Simulation summary

At the r2SCAN+rVV10 with HSE06 band edges level, F-43m ZnTe(110) on Pnma GeS(100) shows a VBO (film − the substrate) of -0.27 eV and a CBO (film − the substrate) of 0.07 eV.
According to r2SCAN+rVV10, the Ca2GeO4(010)/BiGaO3(001) interface has an interfacial work of separation of 1.34 J m⁻², a shortest interatomic distance across the interface of 1.87 Å and an interface dipole potential of -1.68 eV.
According to r2SCAN+rVV10, Cmcm ScGe2(021) on I4/mmm Bi2O2Se(103) (remark: this method failed a lab check: work of separation) has an interfacial work of separation of 1.29 J m⁻².
At the DFT (r2SCAN) level, Sn_(Ge,Si) at the C49-TiSi2(010)/Si0.5Ge0.5(001) interface (1.62·10¹⁴ at./cm²) (remark: an idealized interface; this method failed its lab check) shows a Schottky barrier height for electrons, φ_Bn of 0.46 eV and a p-type Schottky barrier height of 0.13 eV.
According to r2SCAN+rVV10, the Cr(100)/AgAlTe2(110) interface (remark: this method failed a lab check: work of separation) has an interfacial work of separation of 1.60 J m⁻².
According to r2SCAN with HSE06 band edges, the Co2P/InAlAs2(110) metal-semiconductor junction (remark: this method failed its lab check) has a Schottky barrier height for electrons of 0.23 eV and a Schottky barrier height for holes of 1.13 eV.
At the r2SCAN+rVV10 with HSE06 band edges level, the cubic TaN(100)/Ca2SnO4(111) interface (remark: this method failed a lab check: a barrier's change between two metals on one substrate) shows a Schottky barrier height for electrons of 0.37 eV and a Schottky barrier height for holes of 4.11 eV.
According to r2SCAN+rVV10, the Zr3GeO8(001)/δ-NbN(100) interface (remark: carriers leaked into the film; an idealized interface; this method failed its lab check) has a static (relaxed-ion) inverse interfacial capacitance of -1.8 m²/F and a relaxed-ion interfacial contribution to the equivalent oxide thickness of -0.6 Å.
According to a dielectric-dependent hybrid+SOC, the interface of Sr0.5Pb0.5Zr0.75Hf0.25O3 with LaScO3 (substrate: LaScO3(001)) has a VBO (first layer − the second layer) of 0.824 eV, a theoretical bandgap of the first layer of 4.203 eV and a theoretical bandgap of the second layer of 6.168 eV.
According to r2SCAN with HSE06 band edges, a crystalline Mo3HfC4/HfO2 stack, with 4.5 interfacial O atoms per nm² (remark: a learned potential made the glass; doubtful) has a Schottky barrier height for holes of 3.689 eV.
At the r2SCAN+rVV10 with HSE06 band edges level, cubic CuI(110)/CdSnAs2(110) (remark: not checked against measurements) shows a VBO (film − the substrate) of -0.33 eV and a CBO (film − the substrate) of 2.03 eV.
At the r2SCAN with HSE06 band edges level, the RhSn2/Si(111) metal-semiconductor junction (remark: this method failed its lab check) shows a Schottky barrier height for electrons of 0.64 eV and a Schottky barrier height for holes of 0.48 eV.
According to r2SCAN+rVV10 with HSE06 band edges, TiPtGe(100)/Ba3P4(110) has a VBO (film − the substrate) of -0.29 eV and a CBO (film − the substrate) of 0.15 eV.
At the r2SCAN+rVV10 with HSE06 band edges level, the CoAl(111)/YOF(0001) interface (remark: this method failed a lab check: a barrier's change between two metals on one substrate) shows a Schottky barrier height for electrons of 2.03 eV and a Schottky barrier height for holes of 4.63 eV.
According to a dielectric-dependent hybrid+SOC, β-Al0.25Ga1.75O3/β-Al0.5In0.5GaO3 on β-Ga2O3(001) has a CBO (second layer − the first layer) of -0.221 eV, a theoretical bandgap of the first layer of 5.231 eV and a theoretical bandgap of the second layer of 4.815 eV.
At the r2SCAN+rVV10 level, Pnma PtSi(100) on P63cm YInO3(11-20) (remark: this method failed a lab check: work of separation) shows an interfacial work of separation of 2.33 J m⁻².